First-principles data

formula & case & method & remark & nearest-neighbor distance of Ir [Å] \\
\hline
an extra Ir atom in amorphous Al2SiO5 & charge +2, mean over cells' lowest sites & r2SCAN & this method missed its lab check; a learned potential made the glass & 2.03 \\
iridium interstitial in amorphous GeSe & charge +3, mean over cells' lowest sites & r2SCAN & this method missed its lab check; a learned potential made the glass & 2.39 \\